Simulation summary

BaAg2SnS4 (space group I222), gap: HSE06, wavelength: 589, thickness: 500
functional: r2SCAN with independent particles and HSE06's gap
spread of the absorption onset energy E_onset between polarisations: 0.25 eV
α(589 nm): 0.12 per μm
photovoltaic efficiency limit for an absorber thickness of 500 nm: 5.3 %
ion-clamped dielectric constant within the independent-particle approximation (IPA): 5.83

ThTaN3 (space group Pnma), gap: HSE06, wavelength: 589, thickness: 500
functional: r2SCAN with independent particles and HSE06's gap
spread of the absorption onset energy E_onset between polarisations: 0.30 eV
α(589 nm): 7.90 per μm
photovoltaic efficiency limit for an absorber thickness of 500 nm: 25.6 %
ion-clamped dielectric constant within the independent-particle approximation (IPA): 10.33